DFT results

We ran transition-state theory on optB88-vdW//r²SCAN+rVV10 on the reaction [C5H7O2]* + Zr(NMe2)4 → NMe2* + [C5H7O2]Zr(NMe2)3* (Zr(NMe2)4 = tetrakis(dimethylamido)zirconium) at a full inhibitor layer of acetylacetone (enol) (bound by Hacac → C5H7O2* + ½ H2; 3.4 per nm²), less one molecule per cell, on TiN (100), bare (1.78 nm² supercell, gas pressure 10 Pa) (remark: not checked against measurements; from a constrained structure, not a true saddle; other bonds change too; the product can fall back, so it assumes a further step that takes 1 s; the top may be a constrained point on the way into the layer; with estimated vibrations) and found that its log10 of the net rate per site in s⁻¹, ignoring competing reactions (150 °C) is -18.1 and its log10 of the net rate per site in s⁻¹, ignoring competing reactions (250 °C) is -16.6.
We ran transition-state theory on ωB97M-V//r²SCAN+rVV10 on (dimethylamino)dimethyl(3,3,3-trifluoropropyl)silane adsorbed on a-HfO2 (6.7 OH/nm²) (surface cell area 1.19 nm²) (remark: not checked against measurements; one patch of a glass that a learned potential made) and found that its Arrhenius activation energy of molecular desorption (250 °C) is 1.38 eV, its log10 of the rate constant of molecular desorption in s⁻¹ (150 °C) is 3.7, its log10 of the rate constant of molecular desorption in s⁻¹ (250 °C) is 6.9, its log10 of the rate constant of molecular desorption in s⁻¹ (350 °C) is 9.0 and its log10 of the rate constant of molecular desorption in s⁻¹ (450 °C) is 10.5.
When tris(cyclopentadienyl)lanthanum adsorbed on a full inhibitor layer of aniline (bound by aniline → C6H6N* + ½ H2; 2.7 per nm²), less one molecule per cell, on clean tungsten (110) surface (surface cell area 1.48 nm²) is calculated with optB88-vdW//r²SCAN+rVV10 (remark: not checked against measurements), the molecular adsorption energy (negative if bound) is -1.59 eV.
When the reaction CoCp(CO)2 → Co(C5H5)(CO)* + CO* (CoCp(CO)2 = dicarbonyl(cyclopentadienyl)cobalt) at a full inhibitor layer of acetic acid (bound by AcOH → C2H3O2* + ½ H2; 6.7 per nm²), less one molecule per cell, on clean copper (111) surface (1.48 nm² supercell, gas pressure 10 Pa) is calculated with transition-state theory on r²SCAN+rVV10 (remark: not checked against measurements; the inhibitors move aside, over an unknown barrier; with estimated vibrations), the log10 of the prefactor of the reaction from the adsorbed state in s⁻¹ (250 °C) is 12.6 and the log10 of the rate constant of the reaction from the adsorbed state in s⁻¹ (250 °C) is -2.6.
When the reaction O-H* + MoCl5 → O-MoCl4* + HCl at a full inhibitor layer of (dimethylamino)trimethylsilane (bound by SiMe3(NMe2) + H* → SiC3H9* + C2H7N; 2.5 per nm²) on alpha-cristobalite SiO2(101) with 4.9 surface hydroxyls per nm² present as single silanols (1.63 nm² supercell, gas pressure 10 Pa) is calculated with transition-state theory on rev-vdW-DF2//r²SCAN+rVV10 (remark: not checked against measurements; with estimated vibrations), the Arrhenius activation energy of the reaction from the adsorbed state (400 °C) is 1.86 eV, the log10 of the rate constant of the reaction from the adsorbed state in s⁻¹ (400 °C) is -3.2, the log10 of the reverse rate constant in s⁻¹ (400 °C) is 9.0 and the log10 of the reaction probability per collision (400 °C) is -17.7.
When the reaction RuCpEt(CO)2 → C9H9O2Ru* + H* (by C-H scission, with the H going to the surface's N; RuCpEt(CO)2 = dicarbonyl(cyclopentadienyl)(ethyl)ruthenium) on bare cubic TaN(100), distorted (1.54 nm² cell) is calculated with r²SCAN+rVV10 (remark: this method missed its lab check on barriers; a structure isn't fully relaxed; the ideal slab's distortion is peculiar to this cell), the activation barrier (from the adsorbed state) is 1.50 eV and the transition-state energy (relative to the separated reactants) is -1.48 eV.
When tetrakis(dimethylamido)hafnium adsorbed on bare Ir(111) (1.02 nm² cell) is calculated with transition-state theory on optB88-vdW//r²SCAN+rVV10 (remark: not checked against measurements), the Arrhenius activation energy of molecular desorption (250 °C) is 3.43 eV, the log10 of the rate constant of molecular desorption in s⁻¹ (150 °C) is -16.8, the log10 of the rate constant of molecular desorption in s⁻¹ (250 °C) is -9.0, the log10 of the rate constant of molecular desorption in s⁻¹ (350 °C) is -3.7 and the log10 of the rate constant of molecular desorption in s⁻¹ (450 °C) is 0.1.
We ran transition-state theory on rev-vdW-DF2//r²SCAN+rVV10 on pentakis(dimethylamido)tantalum adsorbed on disordered RuO2 layer on Ru(0001), with 3.8 OH per nm² (a model of ruthenium's native oxide) (1.57 nm² cell, gas at 10 Pa) (remark: not checked against measurements; its electronic state is in doubt; one patch of a glass that a learned potential made) and found that its log10 of the equilibrium fractional coverage by the intact molecule, ignoring reactions (250 °C) is -0.1.
We ran optB88-vdW//r²SCAN+rVV10 on the reaction RuO4 → RuO3* + O* at a full inhibitor layer of benzenethiol (bound by PhSH → C6H5S* + ½ H2; 1.9 per nm²) on bare Ru(0001) (1.57 nm² cell) (remark: not checked against measurements; its electronic state is in doubt; the inhibitors move aside, over an unknown barrier) and found that its reaction energy (from the separated reactants to the adsorbed products) is -4.15 eV.
When the reaction Ru(PhEt)(Et-chd) → Ru(PhEt)* + Et-chd (Ru(PhEt)(Et-chd) = (1-ethyl-1,4-cyclohexadiene)(ethylbenzene)ruthenium) on wurtzite CoO(0001) with 5.7 bridging OH per nm² (a model of native cobalt oxide) (surface cell area 1.40 nm²) is calculated with r²SCAN+rVV10 (remark: not checked against measurements), the reaction energy (from the separated reactants to the adsorbed products) is -0.49 eV, the reaction energy (from the separated reactants to the separated products) is 0.29 eV, the reaction energy (from the separated reactants to the separated products, with the surface annealed) is 0.10 eV and the desorption energy of the gaseous product is 0.78 eV.
We ran optB88-vdW//r²SCAN+rVV10 on tricarbonyl(trimethylenemethane)ruthenium adsorbed on a full inhibitor layer of octylphosphonic acid (bound by OctPO3H2 + NH2* → PC8H18O3* + NH3; 4.3 per nm²), less one molecule per cell, on amorphous Si3N4 film surface with NH2 and NH site densities of 4.3 and 4.3 nm⁻², respectively (surface cell area 1.16 nm²) (remark: not checked against measurements; energies may be too low, as the slab itself rearranged; one patch of a glass that a learned potential made; the reference layer relaxed to a lower form; the slab has a lower form) and found that its molecular adsorption energy (negative if bound) is -0.94 eV.